Calculated properties

At the PBE level, KLi2AuO2 [I4mm, #107] shows a lowest optical phonon at the zone centre (negative if imaginary) of -42.95 cm⁻¹ and a mean electronic relative permittivity of 3.760. According to PET-OMAD-S+D3(BJ) (machine-learned potential), Cd2ZnI6 [P-3m1, #164] has a lowest optical phonon at the zone centre (negative if imaginary) of 17.76 cm⁻¹. At the PBE level, GeSi2N4 [Pm] (at 20 GPa) shows a lowest optical phonon at the zone centre (negative if imaginary) of 110.7 cm⁻¹ and a mean electronic relative permittivity of 4.427. According to PBE, rock-salt PbTe [Fm-3m, #225] (+0.75% [111] uniaxial strain) has a lowest optical phonon at the zone centre (negative if imaginary) of 18.45 cm⁻¹. According to PBE+D3(BJ), ordered AlSeCl0.5Br0.5 [Pmm2, #25] (+2.4% isotropic strain within the (001) plane) has a lowest optical phonon at the zone centre (negative if imaginary) of 70.25 cm⁻¹, a mean electronic relative permittivity of 5.649 and a long-wavelength refractive index (mean over directions) of 2.377. At the EAM (force field) level, MoWNi [P3m1, #156] shows a lowest optical phonon at the zone centre (negative if imaginary) of 73.58 cm⁻¹. At the PBEsol level, tetragonal ZrO2 (+3% [110] uniaxial strain, lateral dimensions fixed) shows a lowest optical phonon at the zone centre (negative if imaginary) of 62.48 cm⁻¹, a mean electronic relative permittivity of 5.610 and a long-wavelength refractive index (mean over directions) of 2.369. As measured, ZrO2 (tetragonal, P42/nmc) has a refractive index of 2.05 (film, visible region, approximate). As measured, unstrained ZrO2 (tetragonal, P42/nmc) has an electronic permittivity of 4.9 (average over directions). At the PBE level, ordered Hf0.25Zr0.75O2 [Pmm2, #25] (-0.8% isotropic strain within the (100) plane) shows a lowest optical phonon at the zone centre (negative if imaginary) of 37.73 cm⁻¹.